Compound; System; Theory; Remark; EB(W 4f7/2) (EF = 0, calibrated to one experimental line) [eV]; W 4f7/2 binding energy shift relative to the substrate peak [eV]; ΔBE_initial(W 4f7/2) vs. substrate peak [eV]; W 4f7/2 XPS shift due to final-state effects, measured from the substrate's own peak [eV]
bare (110)-oriented tungsten surface; "surface W atom (bonded to 10 W, and to I of the adsorbate; level with the adsorbate-free surface's top heavy atom; one of 4 alike) beside intact adsorbed HfI4, adsorbate coverage of 0.88 per nm²"; r2SCAN ΔSCF on r2SCAN+rVV10 geometries; "its lab check passed, but had no case like this; partly dissociated, with a bond stretched by over 18%"; 31.17; -0.22; -0.06; -0.16